Simulation summary

| Compound | Space group | Case | Theory | Remark | Result |
|---|---|---|---|---|---|
| trigonal ordered HfSe$_{1.5}$Te$_{0.5}$ | P3m1 | Sb$_{Te}$ (site 1 of 2), 1 in every 8 substituted | optB88-vdW | - | density of states within about 0.4 eV of the Fermi level 0.198 states/eV per atom |
| Pd4Se | P-421c | - | DFT-LDA | - | density of states within about 0.4 eV of the Fermi level 0.583 states/eV per atom |
| tetragonal MgTaRh$_{2}$ | I4/mmm | V$_{Mg}^{0}$, simulation box of 32 atoms | BEEF-vdW | - | density of states within about 0.4 eV of the Fermi level 0.429 states/eV per atom |
| rhombohedral Sc$_{3}$HfPd$_{4}$ | R$\bar{3}$m | W$_{Hf}$, 1 in every 4 substituted | OFR2 | - | density of states within about 0.4 eV of the Fermi level 0.770 states/eV per atom |
| monoclinic W$_{2}$P$_{3}$ | C2/m | As$_{P}$ (site 1 of 3), 1 in every 18 substituted | rev-vdW-DF2 | - | density of states within about 0.4 eV of the Fermi level 0.358 states/eV per atom |
| Hf3Zr3TaN8 | R-3m | neutral Ta-on-Hf antisite, 30-atom cell | r2SCAN meta-GGA | - | density of states within about 0.4 eV of the Fermi level 0.296 states/eV per atom |
| trigonal NiAl | P3m1 | Fe$_{Ni}$ (site 2 of 3), 8.33% Fe-doped | r2SCAN meta-GGA | - | density of states within about 0.4 eV of the Fermi level 0.552 states/eV per atom; spin polarisation near the Fermi level -24.66 %; net spin moment of the cell 4.463 μB; largest spin moment on one atom 3.077 μB |
| tetragonal MnGaGe | P4/nmm | Ti$_{Ga}$, 1 in every 8 substituted | r2SCAN meta-GGA | doubtful | density of states within about 0.4 eV of the Fermi level 0.463 states/eV per atom; spin polarisation near the Fermi level -20.44 %; net spin moment of the cell 23.54 μB; largest spin moment on one atom 3.433 μB |
| monoclinic Li$_{4}$Ba$_{3}$Bi$_{4}$ | C2/m | V$_{Bi}^{0}$ (6-fold site), simulation box of 33 atoms | HISS | - | density of states within about 0.4 eV of the Fermi level 0.131 states/eV per atom |
| tetragonal Zr$_{5}$Te$_{4}$ | I4/m | B$_{Te}$, 1 in every 12 substituted | DFT (PBEsol) | - | density of states within about 0.4 eV of the Fermi level 0.711 states/eV per atom |
| TiPdSi | P-62m | Ta substituting for Ti, 1 in 9 | AM05 | - | density of states within about 0.4 eV of the Fermi level 0.604 states/eV per atom |
| hexagonal Mg$_{6}$CuGa$_{2}$ | P$\bar{6}$2m | Ga$_{Mg}^{0}$ (13-fold site), simulation box of 27 atoms | HSE06 hybrid DFT | - | density of states within about 0.4 eV of the Fermi level 0.327 states/eV per atom |
| tetragonal ordered Sn$_{0.25}$Ge$_{0.75}$ | I$\bar{4}$2d | In$_{Sn}$, 1 in every 8 substituted | r²SCAN+SOC | - | density of states within about 0.4 eV of the Fermi level 0.129 states/eV per atom |
| Y166 (YMn6Sn6) | P6/mmm, No. 191 | Ti replacing Mn, 1 in 18 | r²SCAN+rVV10 | doubtful | density of states within about 0.4 eV of the Fermi level 0.629 states/eV per atom; spin polarisation near the Fermi level -39.92 %; net spin moment of the cell 57.65 μB; largest spin moment on one atom 3.844 μB |
| orthorhombic Ca$_{2}$MnNi$_{3}$As$_{4}$ | C222 | - | DFT-LDA | - | density of states within about 0.4 eV of the Fermi level 0.495 states/eV per atom; spin polarisation near the Fermi level 5.28 %; largest spin moment on one atom 3.515 μB |
| monoclinic HfZr$_{3}$Se$_{4}$Te$_{4}$ | Cm | Sb$_{Te}$ (site 4 of 4), 12.5% Sb-doped | r²SCAN+SOC | - | density of states within about 0.4 eV of the Fermi level 0.224 states/eV per atom |
| cubic MnRuCoGa | F$\bar{4}$3m | - | BEEF-vdW | - | density of states within about 0.4 eV of the Fermi level 0.782 states/eV per atom; spin polarisation near the Fermi level 71.95 %; largest spin moment on one atom 2.689 μB |
| A15 Nb$_{3}$In | - | Na$_{In}$, 1 in every 8 substituted | DFT-LDA | - | density of states within about 0.4 eV of the Fermi level 1.329 states/eV per atom |
| Ta2Mo5C3N4 | P-6m2 | B substituting for C (next to 3 Mo and 3 Ta), 16.7% B | HSE06 hybrid DFT | - | density of states within about 0.4 eV of the Fermi level 0.351 states/eV per atom |
| AgSnBi | F-43m | Au substituting for Ag, 25% Au | LAK | doubtful | density of states within about 0.4 eV of the Fermi level 0.349 states/eV per atom |
| tetragonal BaFeCoP$_{2}$ | I$\bar{4}$m2 | V$_{Co}^{0}$, simulation box of 25 atoms | vdW-DF2 | - | density of states within about 0.4 eV of the Fermi level 0.680 states/eV per atom |
| CaPd4Ge2 | P42/mnm | - | DFT (PBEsol) | - | density of states within about 0.4 eV of the Fermi level 0.455 states/eV per atom |
| trigonal AuCu$_{2}$Sn$_{3}$ | P$\bar{3}$m1 | Ge$_{Sn}$ (site 2 of 3), 1 in every 18 substituted | DFT (PBEsol) | - | density of states within about 0.4 eV of the Fermi level 0.321 states/eV per atom |
| triclinic Nb$_{5}$S$_{2}$ | P$\bar{1}$ | S$_{Nb}^{0}$ (13-fold site), simulation box of 28 atoms | AM05 | - | density of states within about 0.4 eV of the Fermi level 0.708 states/eV per atom |
| rhombohedral LaNiO$_{3}$ | R$\bar{3}$c | vanadium dopant on a Ni site, 25% V-doped | r²SCAN+rVV10 | doubtful: the average over energy may be far from the value at the Fermi level itself, and can even change the other way | density of states within about 0.4 eV of the Fermi level 0.227 states/eV per atom; spin polarisation near the Fermi level 54.74 % |
| orthorhombic SrAu$_{2}$Ga$_{2}$ | Cmme | Ge$_{Ga}$ (5-fold site), 1 in every 12 substituted | r2SCAN meta-GGA | - | density of states within about 0.4 eV of the Fermi level 0.396 states/eV per atom |
| NbHfBa2O6 | I4/mmm | Se_O, 1 in 18 | r2SCAN meta-GGA | - | density of states within about 0.4 eV of the Fermi level 0.264 states/eV per atom |
| AgCuO2 | P63/mmc | neutral H interstitial, 32-atom cell | vdW-DF-cx | - | density of states within about 0.4 eV of the Fermi level 0.781 states/eV per atom; spin polarisation near the Fermi level 0.25 %; net spin moment of the cell 0.410 μB; largest spin moment on one atom 0.034 μB |
| δ-Pd$_{2}$Al$_{3}$ | - | Cu$_{Pd}$, 1 in every 18 substituted | SOGGA | - | density of states within about 0.4 eV of the Fermi level 0.235 states/eV per atom |
| trigonal Pt$_{2}$Al$_{3}$ | P$\bar{3}$m1 | - | HSE12s | - | density of states within about 0.4 eV of the Fermi level 0.163 states/eV per atom |
| TiAuIn2 | P4/mmm | neutral In-on-Au antisite, 32-atom cell | HSEsol | - | density of states within about 0.4 eV of the Fermi level 0.391 states/eV per atom |
| ThCr2Si2-type SrCo$_{2}$Si$_{2}$ | - | Si$_{Co}^{0}$, simulation box of 25 atoms | DFT (PBEsol) | - | density of states within about 0.4 eV of the Fermi level 0.591 states/eV per atom |